Simulation summary

When CaCu2Si2 (space group I4/mmm) is calculated with r2SCAN meta-GGA, the wavelength (dip in reflectance) is 570 nm and the reflectance (dip in reflectance) is 31 %.
We ran r2SCAN meta-GGA on La2Rh5Zn12 (space group R-3m) and found that its volume is 16 Å³/atom.
We ran r2SCAN meta-GGA on monoclinic Al2Ga4Zn (space group #11) and found that its field gradient Vzz (Zn) is -3.67 ×10²¹ V/m², its field gradient's asymmetry (Zn) is 0.41, its quadrupole coupling size (Zn) is 10.8 MHz and its highest NQR line (Zn) is 3.15 MHz.
We ran r2SCAN meta-GGA on La6Au5Sn (space group Cmmm) and found that its electrons per atom (filled shells, Sn 5s) is 1.4, its band centre from the Fermi level (filled shells, Sn 5s) is -7.35 eV, its electrons per atom (filled shells, Sn 5p) is 2.9 and its band centre from the Fermi level (filled shells, Sn 5p) is -1.87 eV.
When CrTeSe (space group P3m1) is calculated with r2SCAN+rVV10, the energy of formation is -0.5 eV/atom.
When tetragonal Ga2AgSc3 (space group #123) is calculated with r2SCAN meta-GGA, the unscreened plasma energy of free electrons is 2.89 eV, the least unscreened plasma energy over polarisations is 2.62 eV, the lowest plasmon is 13.29 eV, the plasmonic quality −ε1/ε2 at 633 nm is 0.11, the sunlight absorbed by an opaque piece is 44 % and the daylight through a 10 nm film is 24 %.
We ran HSE06 hybrid DFT on triclinic VAg2RbBr6 (space group #1) and found that its sizes of the largest moments within atomic spheres (V) is 1.85 μB.
We ran r2SCAN+rVV10 on rhombohedral ordered In0.5Al0.5As (space group #160) and found that its shear modulus is 35.3 GPa, its Young's modulus is 90.3 GPa, its Poisson ratio is 0.28, its density is 4.79 g/cm³, its hydrostatic bulk modulus is 67.8 GPa and its universal anisotropy index is 0.58.
When monoclinic C16H14Cu2I2N4S2 (space group #14) is calculated with r2SCAN+rVV10, the hole mass (along a) is 0.97 m_e.
We ran r2SCAN+rVV10 on rhombohedral PrHBrCl (space group #160) and found that its mean electron mass is 1.50 m_e.
We ran r2SCAN+U on monoclinic NaCaMn2H2P3O12 (space group #15) and found that its elastic constant (C44) is 32.6 GPa, its elastic constant (C55) is 49.8 GPa, its elastic constant (C66) is 42.2 GPa, its elastic constant (C15) is 5.9 GPa, its elastic constant (C25) is 13.1 GPa and its elastic constant (C35) is -7.8 GPa.
We ran r2SCAN+rVV10 on rhombohedral Y2La3Se6 (space group #166) and found that its reflectance (450 nm) is 19 %, its reflectance (550 nm) is 18 %, its reflectance (633 nm) is 13 % and its reflectance (650 nm) is 12 %.